First-principles data

When the (v(O) + v(O)) complex in monoclinic HfO2 [P2_1/c, no. 14] (charge -3, spin 1/2, on the O site with 4 Hf at a mean 2.20 Å and the O site with 4 Hf at a mean 2.20 Å, about Ci symmetry, nucleus: Hf with 7 O at 2.06 to 2.26 Å, 3.37 Å from the atom with the most spin, mean of 2 alike) is calculated with PBEsol on HSE06 geometries (remark: hardly checked against measurements for such a metal; the orbital term is left out, and may be large; the isotropic part lacks core polarization), the Hf-177 isotropic HFCC is 13.4 MHz and the axial hyperfine constant b of hafnium-177 with A∥ = a + 2b is -0.22 MHz.